First-principles data

1. alpha-gallium oxide, neutral missing O atom, 40-atom cell, O-rich: DFT (PBEsol) defect formation energy 4.79 eV
2. BNbO4 [I41/amd], neutral missing Nb atom, 36-atom cell, from the pure elements: DFT (PBEsol) (remark: doubtful: it includes the strain energy of another functional's geometry) defect formation energy 17.28 eV
3. TaMoSe4 [P-6m2], neutral antisite Se on the Ta sublattice, 24-atom cell, from the pure elements: rev-vdW-DF2 (remark: doubtful: it includes the strain energy of another functional's geometry) defect formation energy 3.87 eV
4. ScZnAlO4 [R3m], neutral missing O atom (next to 1 Al and 3 Sc), under -3% of biaxial strain in the (0001) plane (on the ordered crystal's own axes), 28-atom cell, from the pure elements: WC (remark: doubtful: it includes the strain energy of another functional's geometry) defect formation energy 7.10 eV
5. cuprite (cuprous oxide), neutral missing O atom, 24-atom cell, O-rich: r2SCAN meta-GGA defect formation energy 2.53 eV
6. B1 cadmium sulfide, neutral Cd self-interstitial, 32-atom cell, S-rich: r²SCAN+D3(BJ) (remark: doubtful: it includes the strain energy of another functional's geometry) defect formation energy 4.09 eV
7. ordered Sn0.5Ge0.25Si0.25O2 [Cmm2], neutral O self-interstitial, 48-atom cell, from the pure elements: rev-vdW-DF2 (remark: doubtful: it includes the strain energy of another functional's geometry) defect formation energy 2.51 eV
8. Mg2HfSiO6 [R3], neutral antisite Mg on the Si sublattice, 40-atom cell, from the pure elements: PBE+rVV10L (remark: doubtful: it includes the strain energy of another functional's geometry) defect formation energy 5.33 eV